According to PBEsol, the neutral In vacancy (site 2 of 3) in ordered In₁.₅Al₀.₅O₃ (space group R3) (40-atom supercell) has a mean outward NN displacement Δr around the defect of 0.169 Å and a largest displacement magnitude among host-lattice atoms of 0.356 Å.
At the PBE level, a neutral Ge-on-Si antisite in SnGeSi₂O₈ (space group Cmmm) (24-atom supercell) shows a mean outward NN displacement Δr around the defect of 0.075 Å and a largest displacement magnitude among host-lattice atoms of 0.091 Å.
At the r²SCAN level, the neutral Lu vacancy in RbLuO₂ (space group R3̄m) (28-atom supercell) shows a mean outward NN displacement Δr around the defect of 0.336 Å and a largest displacement magnitude among host-lattice atoms of 0.342 Å.
At the PBEsol level, a neutral Ge vacancy (next to 3 Ge and 1 Sn) in Sn3Ge4Si3 (space group R3m) (30-atom cell) shows a mean outward NN displacement Δr around the defect of -0.349 Å and a largest displacement magnitude among host-lattice atoms of 0.770 Å.
At the PBE level, a neutral Ga-on-In antisite (site 2 of 2) in InGaAsSb (space group Pm) (32-atom supercell) shows a mean outward NN displacement Δr around the defect of -0.129 Å and a largest displacement magnitude among host-lattice atoms of 0.134 Å.
According to rev-vdW-DF2, a neutral Mo-on-Se antisite (site 2 of 4) in TaMo₃S₄Se₄ (space group P3m1) (36-atom supercell) has a mean outward NN displacement Δr around the defect of -0.229 Å and a largest displacement magnitude among host-lattice atoms of 0.244 Å.
According to PBE, a neutral In-on-Ga antisite in InGaO₃ (space group R32) (40-atom supercell) has a mean outward NN displacement Δr around the defect of 0.111 Å and a largest displacement magnitude among host-lattice atoms of 0.152 Å.
According to PBEsol, a neutral Co-on-Ta antisite in ordered Ta₀.₅Nb₀.₅Co₂ (space group F4̄3m) (24-atom supercell) has a mean outward NN displacement Δr around the defect of -0.046 Å and a largest displacement magnitude among host-lattice atoms of 0.205 Å.
According to r²SCAN, the neutral As vacancy in BaZnAsF (space group P4/nmm) (32-atom supercell) has a mean outward NN displacement Δr around the defect of -0.154 Å and a largest displacement magnitude among host-lattice atoms of 0.154 Å.
At the PBE level, a neutral In-on-Sc antisite in Sc2InN3 (space group I4/mmm) (30-atom cell) shows a mean outward NN displacement Δr around the defect of 0.058 Å and a largest displacement magnitude among host-lattice atoms of 0.084 Å.
At the r²SCAN level, a neutral Ta-on-Mo antisite in TaMoN₂ (space group P6₃/mmc) (32-atom supercell) shows a mean outward NN displacement Δr around the defect of -0.003 Å and a largest displacement magnitude among host-lattice atoms of 0.018 Å.
According to PBEsol, a neutral Al vacancy (site 1 of 2) in NaLiAl2Se4 (space group C2221) (32-atom cell) has a mean outward NN displacement Δr around the defect of -0.230 Å and a largest displacement magnitude among host-lattice atoms of 1.689 Å.
According to PBEsol, a neutral Ge-on-Si antisite in SnSi₂Ge₃ (space group I4̄m2) (30-atom supercell) has a mean outward NN displacement Δr around the defect of 0.045 Å and a largest displacement magnitude among host-lattice atoms of 0.047 Å.
According to PBEsol, a neutral Zn-on-N antisite (next to 3 Si and 1 Zn) in ZnSiN₂ (space group R3m) (28-atom supercell) has a mean outward NN displacement Δr around the defect of 0.271 Å and a largest displacement magnitude among host-lattice atoms of 0.413 Å.
According to r2SCAN+rVV10, the neutral Se vacancy in W₂SSeTe₂ (space group P3m1) (24-atom supercell) has a mean outward NN displacement Δr around the defect of -0.109 Å and a largest displacement magnitude among host-lattice atoms of 0.132 Å.
At the r²SCAN level, the neutral Pt vacancy in PtAu (space group R3̄m) (32-atom supercell) shows a mean outward NN displacement Δr around the defect of -0.036 Å and a largest displacement magnitude among host-lattice atoms of 0.098 Å.